{"compound": "Gd0.5Er0.5VO4", "space_group": "I41/amd, no. 141", "system": "random solid solution", "method": "r2SCAN", "formation energy [eV atom⁻¹]": -3.28}
{"compound": "ilmenite-type LiNbO3", "method": "r2SCAN", "formation energy [eV atom⁻¹]": -2.77, "observed": "LiNbO3 (R3c): formation enthalpy -1338 kJ/mol"}
{"compound": "orthorhombic Sr3Sn2O7", "space_group": "Cmcm, no. 63", "method": "r2SCAN", "formation energy [eV atom⁻¹]": -2.57}
{"compound": "MnCaSiO4", "space_group": "Pnma", "system": "random alloy", "method": "r2SCAN+U", "formation energy [eV atom⁻¹]": -2.96}
{"compound": "Bi2S2.688Se0.312", "space_group": "Pnma, no. 62", "system": "random solid solution", "method": "r2SCAN+rVV10", "formation energy [eV atom⁻¹]": -0.45}
{"compound": "Zr2.875Rh0.125N4", "space_group": "Pnma, no. 62", "system": "random solid solution", "method": "r2SCAN", "formation energy [eV atom⁻¹]": -1.69}
{"compound": "cubic Ba2YbReO6", "space_group": "Fm-3m, no. 225", "method": "r2SCAN", "formation energy [eV atom⁻¹]": -2.85}
{"compound": "3R-MoSeS", "space_group": "R3m, no. 160", "method": "r2SCAN+rVV10", "formation energy [eV atom⁻¹]": -0.87}